Computed values

compound & symmetry & system & theory & remark & result \\
\hline
Ag8Sn3 & C2/m & Sb substituting for Sn (next to 11 Ag and 1 Sn), 1 in 9 & r²SCAN+SOC & doubtful: it includes the strain energy of another functional's geometry & substitution energy E$_{sub}$ 0.12 eV \\
calcium metagermanate wollastonite & P$\bar{1}$ & lead at the germanium position (PbGe) (site 3 of 3), sublattice concentration 1/6 & HSE06 & - & theoretical largest gap near E$_F$ 4.066 eV; theoretical HOMO-LUMO gap 4.066 eV \\